Simulation summary

α-cristobalite SiO2(101) with 4.9 single silanols per nm², band of the bend of OH bonded to Si (mixed with the Si-O stretch of OH bonded to Si; the lower in wavenumber of 2 such; one mode per cell) at the reacting site after the step O-H* + SiMe3(OMe) → O-SiMe2(OMe)* + CH4, 1.6 nm² cell / r2SCAN+rVV10 (remark: such values missed their lab check in r2SCAN+rVV10; the product may have lower forms) / harmonic frequency 887 cm⁻¹